First-principles data

| formula | case | functional | remark | core-level Hf 4f7/2 binding-energy shift (relative to the substrate's own line) [eV] |
|---|---|---|---|---|
| bare monoclinic-phase HfO2 (-111) substrate | surface Hf atom (bonded to 6 O, and to N of the adsorbate; 1.3 Å below the adsorbate-free surface's top heavy atom; one of 3 alike) beside the adsorbed product of the step ZrCp(NMe2)3 → Zr(C5H5)(NMe2)2* + NMe2*, coverage = 0.76/nm2 | PBEsol ΔSCF on r2SCAN+rVV10 geometries | its lab check passed, but had no case like this; the product may have lower forms; less sure for a transition metal in a compound | -0.04 |